DFT results

Within r2SCAN+rVV10 shifted to the HSE06 gap, Cs$_5$O$_4$Sc in Pmmn, #59 is found to have a long-wavelength index of refraction of 1.83, a high-frequency dielectric constant ε$_∞$ of 3.34, a refractive index at 589 nm of 1.87, a static electronic birefringence of 0.029, a birefringence at 589 nm of 0.037 and a ν$_d$ of 26. C$_{10}$H$_{14}$N$_2$O$_4$ in P$\bar{1}$, #2 was studied in r2SCAN+rVV10 shifted to the HSE06 gap, where its long-wavelength index of refraction equals 1.89, its high-frequency dielectric constant ε$_∞$ equals 3.58, its refractive index at 589 nm equals 2.13, its static electronic birefringence equals 0.709, its birefringence at 589 nm equals 1.129 and its lowest photon energy with direct absorption coefficient α$_{dir}$ ≥ 1 μm⁻¹ equals 2.30 eV. CsHfLiSe$_3$ in Cmcm, #63 was studied in r2SCAN+rVV10 shifted to the HSE06 gap, where its long-wavelength index of refraction equals 2.53, its high-frequency dielectric constant ε$_∞$ equals 6.41, its refractive index at 589 nm equals 2.87, its static electronic birefringence equals 0.307, its birefringence at 589 nm equals 0.623 and its lowest photon energy with direct absorption coefficient α$_{dir}$ ≥ 1 μm⁻¹ equals 1.95 eV. Within r2SCAN+U shifted to the HSE06 gap, FeO$_6$Sn$_2$Zn in P1, #1 is found to have a long-wavelength index of refraction of 2.03, a high-frequency dielectric constant ε$_∞$ of 4.11, a refractive index at 589 nm of 2.08, a static electronic birefringence of 0.036, a birefringence at 589 nm of 0.053 and a lowest photon energy with direct absorption coefficient α$_{dir}$ ≥ 1 μm⁻¹ of 3.11 eV. Within r2SCAN+rVV10 shifted to the HSE06 gap, C₁₄H₁₁ErN₂O₁₁ in P-1, no. 2 is found to have a long-wavelength index of refraction of 1.80, a high-frequency dielectric constant ε$_∞$ of 3.24, a refractive index at 589 nm of 1.86, a static electronic birefringence of 0.411, a birefringence at 589 nm of 0.471 and a ν$_d$ of 18. Within r2SCAN+U shifted to the HSE06 gap, MnO$_9$P$_3$ in P2$_1$2$_1$2$_1$, #19 is found to have a long-wavelength index of refraction of 1.68, a high-frequency dielectric constant ε$_∞$ of 2.83, a refractive index at 589 nm of 1.71, a static electronic birefringence of 0.086, a birefringence at 589 nm of 0.100 and a ν$_d$ of 38. BeGaVO4 in Cmcm was studied in r2SCAN+U shifted to the HSE06 gap, where its long-wavelength index of refraction equals 1.95, its high-frequency dielectric constant ε$_∞$ equals 3.80, its refractive index at 589 nm equals 1.99, its static electronic birefringence equals 0.140, its birefringence at 589 nm equals 0.156 and its ν$_d$ equals 35. Ce$_2$MnRb$_2$Se$_6$ in C2/m, #12 was studied in r2SCAN+rVV10 shifted to the HSE06 gap, where its long-wavelength index of refraction equals 2.56, its high-frequency dielectric constant ε$_∞$ equals 6.53, its refractive index at 589 nm equals 2.24, its static electronic birefringence equals 0.497, its birefringence at 589 nm equals 0.266 and its lowest photon energy with direct absorption coefficient α$_{dir}$ ≥ 1 μm⁻¹ equals 1.45 eV. AuGdSrTe$_3$ in Cmcm, #63 was studied in r2SCAN+rVV10 shifted to the HSE06 gap, where its long-wavelength index of refraction equals 3.03, its high-frequency dielectric constant ε$_∞$ equals 9.20, its refractive index at 589 nm equals 3.57, its static electronic birefringence equals 0.039, its birefringence at 589 nm equals 0.194 and its lowest photon energy with direct absorption coefficient α$_{dir}$ ≥ 1 μm⁻¹ equals 1.49 eV. Within r2SCAN shifted to the HSE06 gap + spin-orbit coupling, BiK$_3$Se$_3$ in P2$_1$3, #198 is found to have a long-wavelength index of refraction of 2.26, a high-frequency dielectric constant ε$_∞$ of 5.12, a refractive index at 589 nm of 2.56, a lowest photon energy with direct absorption coefficient α$_{dir}$ ≥ 1 μm⁻¹ of 2.51 eV, a computed optical absorption onset relative to E$_g$ of 0.03 eV and a lowest photon energy with direct absorption coefficient α$_{dir}$ ≥ 10 μm⁻¹ of 2.58 eV. BaCs$_2$O$_6$Pu in Fm$\bar{3}$m, #225 was studied in r2SCAN shifted to the HSE06 gap, where its long-wavelength index of refraction equals 2.01, its high-frequency dielectric constant ε$_∞$ equals 4.05, its refractive index at 589 nm equals 2.10, its lowest photon energy with direct absorption coefficient α$_{dir}$ ≥ 1 μm⁻¹ equals 2.85 eV, its computed optical absorption onset relative to E$_g$ equals 0.44 eV and its lowest photon energy with direct absorption coefficient α$_{dir}$ ≥ 10 μm⁻¹ equals 3.73 eV. ClCs$_2$F$_3$Pd in Amm2, #38 was studied in r2SCAN shifted to the HSE06 gap, where its long-wavelength index of refraction equals 1.60, its high-frequency dielectric constant ε$_∞$ equals 2.55, its refractive index at 589 nm equals 1.62, its static electronic birefringence equals 0.102, its birefringence at 589 nm equals 0.113 and its ν$_d$ equals 43.